Simulation summary

With r²SCAN, we obtain for Zn₂TiO₄ in #74 a modulus of elasticity in shear of 65 GPa and a Young's modulus of 174 GPa. With r2SCAN+rVV10, we obtain for WPd4 in R-3m a modulus of elasticity in shear of 36 GPa and a Young's modulus of 103 GPa. Calculations on SbTe₂F₆ in #2 with r2SCAN+rVV10 yield a modulus of elasticity in shear of 6 GPa and a Young's modulus of 16 GPa. With r²SCAN, we obtain for NaBeSb in #194 a modulus of elasticity in shear of 27 GPa and a Young's modulus of 65 GPa. With r2SCAN+rVV10, we obtain for antiperovskite Sc₃AlC a modulus of elasticity in shear of 92 GPa and a Young's modulus of 215 GPa. With r2SCAN+U, we obtain for Mn(BF₄)F in #62 a modulus of elasticity in shear of 12 GPa and a Young's modulus of 31 GPa. Calculations on CaAgAsO₄ in #63 with r²SCAN yield a modulus of elasticity in shear of 38 GPa and a Young's modulus of 101 GPa. With r²SCAN, we obtain for SrSnO₃ in #194 a modulus of elasticity in shear of 44 GPa and a Young's modulus of 118 GPa. Calculations on TmAuW₂O₈ in #13 with r²SCAN yield a modulus of elasticity in shear of 31 GPa and a Young's modulus of 82 GPa. Calculations on defect chalcopyrite HgGa₂Se₄ in #82 with r²SCAN yield a modulus of elasticity in shear of 21 GPa and a Young's modulus of 53 GPa. With r²SCAN, we obtain for Mg₇Au₂In in #139 a modulus of elasticity in shear of 28 GPa and a Young's modulus of 72 GPa. Calculations on ZrNb₃N₄ in #187 with r²SCAN yield a modulus of elasticity in shear of 191 GPa and a Young's modulus of 474 GPa. With r2SCAN+rVV10, we obtain for Ti₃Tc₂Ag in #123 a modulus of elasticity in shear of 66 GPa and a Young's modulus of 176 GPa. With r²SCAN, we obtain for ordered NiGe₀.₅Si₀.₅ in #11 a modulus of elasticity in shear of 79 GPa and a Young's modulus of 204 GPa. With r2SCAN+rVV10, we obtain for Zn3In2F8 in C2/m a modulus of elasticity in shear of 8 GPa and a Young's modulus of 21 GPa. Calculations on ordered CdTe₀.₂₅Se₀.₇₅ in #215 with r2SCAN+rVV10 yield a modulus of elasticity in shear of 14 GPa and a Young's modulus of 39 GPa.